Calculated properties

Task: estimate the mBJ result for Ge2SnN4 (R3m) (remark: doubtful).
Answer: harmonic average of the effective mass of holes over crystal directions 1.264 mₑ

Q: What does optB86b-vdW give for ordered Sn0.5Si0.5O2 (P21) (remark: doubtful)?
A: The harmonic average of the effective mass of holes over crystal directions is 4.629 mₑ.